DFT results

- SiO2 [P6422]: HSE06+D3(BJ) theoretical band gap 7.5 eV [expt.: SiO2 (phase not stated): band gap = 9.0 eV (300 K)]
- ordered AlIn₀.₅Ga₀.₅O₃ [No. 164]: GGA-PBEsol electron effective mass 0.28 m_e
- CdSiP2 [I-42d], on the lattice of CdGeP2: HSE06@PBE theoretical band gap 2.2 eV [expt.: unstrained CdSiP2 (chalcopyrite, I-42d): band gap = 2.2 eV (298 K)]
- HfTaTi₂Si₄ [No. 47]: GGA-PBEsol formation energy -0.5 eV/atom
- LuSc₅Ta₂O₁₄ [No. 5], (001)-plane biaxial strain: +1.2%: PET-MAD-S 1.6+D3(BJ) (machine-learned potential) energy relative to the unstrained cell 2.875 meV/atom, mean in-plane stress, positive in tension 3.232 GPa
- rutile vanadium dioxide [No. 136], FM: PBE+U magnetic moment 0.3 μB/atom
- kesterite MgCu₂SnS₄: PBE+D3(BJ) electron effective mass 0.13 m_e
- Hf₂Si₄C₃Ge₃ [No. 156]: LDA theoretical band gap 0.0 eV
- AgHgSbS3 [Cc]: r²SCAN theoretical band gap 1.4 eV
- Rb₂N₂O₃S₃ [No. 6]: GGA-PBEsol (remark: doubtful) electron effective mass 1.23 m_e
- Ge₂BiSbTe₅ [No. 1], ordered, space group P1, 56% unlike pairs: GGA-PBEsol density 6.678 g/cm³, mean distance to the nearest neighbour 2.851 Å, lattice constant a 7.392 Å, lattice constant b 7.455 Å, lattice constant c 11.23 Å
- spherocobaltite (cobalt(II) carbonate): HSEsol theoretical band gap 4.4 eV